Q: What does r²SCAN ΔSCF on HSE06 geometries give for a Si atom (bonded to 4 O at 1.59 to 1.61 Å; 6.1 Å into the amorphous SiO2 from the interface) in a stack of SiO<sub>2</sub>/Si(001) under 1.5% biaxial compressive strain (remark: atoms' shifts narrowly missed their lab check; one small model of the interface; the frozen core made Si's shifts 12% too large in test molecules; includes this model's interface dipole)?
A: The ΔE<sub>B</sub>(Si 2p) referenced to the average line position inside the silicon is 4.17 eV.

Task: estimate the HSE06 ΔSCF on r²SCAN geometries result for Au on Si's site next to In on Si's site in diamond cubic Si (space group Fd-3m) (charge -2, atom: Si with 3 Si at 2.32 to 2.35 Å and 1 Au at 2.35 Å, 2.4 Å from the defect) (remark: such values missed their lab check; one k-point can split like atoms by about 0.3 eV; the frozen core may make Si's shifts 10 to 20% too large).
Answer: Si 2p core-electron binding energy shift (ΔCEBE) relative to the pristine lattice -1.20 eV

Task: estimate the r²SCAN ΔSCF on HSE06 geometries result for a Si atom (bonded to 3 O at 1.62 to 1.63 Å and 1 Si at 2.46 Å; 1.3 Å from the defect's centre; 4.5 Å into the amorphous SiO2 from the interface) at an O vacancy (charge 0; 4.0 Å into the amorphous SiO2 from the interface) in a stack of SiO<sub>2</sub>/4H-SiC(11-20) interface (remark: atoms' shifts narrowly missed their lab check; one small model of the interface; the frozen core made Si's shifts 12% too large in test molecules).
Answer: Si 2p CLS vs. the same atom with the defect absent -0.70 eV

Task: estimate the r²SCAN ΔSCF on HSE06 geometries result for a Si atom (bonded to 3 O at 1.61 to 1.66 Å and 1 Si at 2.51 Å; 1.2 Å from the defect's centre; 2.4 Å into the amorphous SiO2 from the Si/SiO2 interface at the channel's upper face) at an O vacancy (charge 0; 2.2 Å into the amorphous SiO2 from the Si/SiO2 interface at the channel's upper face) in a stack of HfO<sub>2</sub> on Si(001) with an interfacial SiO<sub>2</sub> layer (remark: atoms' shifts narrowly missed their lab check; one small model of the interface; the frozen core made Si's shifts 12% too large in test molecules; includes this model's interface dipole).
Answer: ΔE<sub>B</sub>(Si 2p) referenced to the mean E<sub>B</sub> inside the Si without the defect 3.10 eV